Calculated properties

| Formula | Symmetry | Theory | Calculated smallest direct gap [eV] |
|---|---|---|---|
| La1 O3 Y1 | P-3m1 | DFT (LDA) | 3.870 |